Computed values

RPBE at r2SCAN's lattice gives Mg on the Si site in 4H-silicon carbide (4H, q = -2, point group C3v) a mean Mg–C distance (defect Mg to 4 C neighbours) of 2.081 Å.